Computed values

r2SCAN+U gives Ni2Ge3O8 (C2/m) a G-modulus of 80 GPa and a Young's modulus of 207 GPa.

r2SCAN predicts that InSn (I41md) has a net spin moment of 0.00 μB per atom.